Calculated properties

Compound; Symmetry; Case; Functional; Density of states within about 0.2 eV of the Fermi level [states/eV per atom]
Ni5As; C2/m; (110) facet, film thickness 12.2 Å; v2-sregTM; 1.390